r2SCAN-D4/SMD//B3LYP-D4 with no outer waters gives the aqueous equilibrium [AgI2]⁻ + I⁻ ⇌ [AgI3]²⁻ (remark: the same calculation in ωB97M-V/SMD missed its lab check; the method's mean absolute error on like measurements is 8.8 log units) a log10 of the stability constant at 25 °C of 1.0.
PBE0-D3(BJ)/SMD//B3LYP-D4 with no outer waters predicts that aqueous ligand substitution ([Cu(C2H3O2)(H2O)] + C2H3O2⁻ = [Cu(C2H3O2)2]⁻ + H2O) (ligand, in any protonation state: acetate) (remark: the same calculation in ωB97M-V/SMD missed its lab check; the method's mean absolute error on like measurements is 8.8 log units) has a log10 of the stability constant at 25 °C of 5.4.
ωB97M-V/SMD//B3LYP-D4 with no outer waters gives the conversion of [Co(H2O)6]²⁺ to dissolved [Co(C6H4O2)(H2O)4] in water with uptake of one C6H4O2²⁻ and loss of 2 H2O (ligand, in any protonation state: catecholate) (remark: this method missed its lab check; the method's mean absolute error on like measurements is 8.1 log units) a log10 of the stability constant at 25 °C of 23.9 and a standard Gibbs free energy change for the reaction at 25 °C of -136.6 kJ mol⁻¹.
PBE0-D3(BJ)/SMD//B3LYP-D4 with no outer waters predicts that the aqueous equilibrium [MoCl5(H2O)]⁻ + Cl⁻ ⇌ [MoCl6]²⁻ + H2O (remark: the same calculation in ωB97M-V/SMD missed its lab check; the method's mean absolute error on like measurements is 8.8 log units; a species may have a lower form) has a log10 of the stability constant at 25 °C of 5.2.
LC-ωPBE-D3(BJ)/SMD//B3LYP-D4 with no outer waters predicts that the complex formation equilibrium C3H4N2 + [Co(C3H4N2)(H2O)5]²⁺ ⇌ [Co(C3H4N2)2(H2O)4]²⁺ + H2O in aqueous medium (ligand, in any protonation state: pyrazole) (remark: the same calculation in ωB97M-V/SMD missed its lab check; the method's mean absolute error on like measurements is 8.8 log units) has a log10 of the stability constant at 25 °C of 2.5.
ωB97M-V/C-PCM//B3LYP-D4 with no outer waters gives the complexation reaction [ZnCl2(H2O)2] + Cl⁻ ⇌ [ZnCl3(H2O)]⁻ + H2O in aqueous solution (remark: the same calculation in ωB97M-V/SMD missed its lab check) a log10 of the stability constant at 25 °C of 6.9.
ωB97M-V/SMD//B3LYP-D4 with 12 explicit outer waters plus a DLPNO-CCSD(T) correction found without them gives the aqueous equilibrium [Zn(H2O)6]²⁺ + S2O3²⁻ ⇌ [Zn(S2O3)(H2O)5] + H2O (ligand, in any protonation state: thiosulfate) (remark: the same calculation in ωB97M-V/SMD missed its lab check; the method's mean absolute error on like measurements is 2.3 log units) a log10 of the stability constant at 25 °C of 4.2.
LC-ωPBE-D3(BJ)/SMD//B3LYP-D4 with no outer waters gives aqueous complex formation ([Fe(CH3N5)(OH)(H2O)4]^2+ + CH2N5^- = [Fe(CH3N5)2(OH)2(H2O)2]^+ + H2O) (ligand, in any protonation state: 5-aminotetrazolate) (remark: the same calculation in ωB97M-V/SMD missed its lab check; the method's mean absolute error on like measurements is 8.8 log units) a log10 of the stability constant at 25 °C of 10.5.
r2SCAN-D4/SMD//B3LYP-D4 with no outer waters predicts that the stepwise complex formation reaction [TiF(H2O)5]²⁺ + F⁻ ⇌ [TiF2(H2O)4]⁺ + H2O in aqueous medium (remark: the same calculation in ωB97M-V/SMD missed its lab check; the method's mean absolute error on like measurements is 8.8 log units) has a log10 of the stability constant at 25 °C of 23.7.
r2SCAN-D4/SMD//B3LYP-D4 with no outer waters predicts that the aqueous equilibrium [Fe(NH3)(H2O)5]²⁺ + NH3 ⇌ [Fe(NH3)2(H2O)4]²⁺ + H2O (remark: the same calculation in ωB97M-V/SMD missed its lab check; the method's mean absolute error on like measurements is 8.8 log units) has a log10 of the stability constant at 25 °C of 3.4.
ωB97M-V/SMD//B3LYP-D4 with no outer waters predicts that the aqueous equilibrium [Zn(CH2N5)(H2O)5]⁺ + CH2N5⁻ ⇌ [Zn(CH2N5)2(H2O)4] + H2O (ligand, in any protonation state: 5-aminotetrazolate) (remark: this method missed its lab check; the method's mean absolute error on like measurements is 8.1 log units) has a log10 of the stability constant at 25 °C of 4.6 and a standard Gibbs free energy change for the reaction at 25 °C of -26.2 kJ mol⁻¹.
DLPNO-CCSD(T)/CBS//B3LYP-D4 plus ωB97M-V/SMD solvation with no outer waters predicts that the aqueous complexation reaction [Ga(H2O)6]³⁺ + S2O3²⁻ = [Ga(S2O3)(H2O)5]⁺ + H2O (ligand, in any protonation state: thiosulfate) (remark: the same calculation in ωB97M-V/SMD missed its lab check; the method's mean absolute error on like measurements is 9.5 log units) has a log10 of the stability constant at 25 °C of 18.1.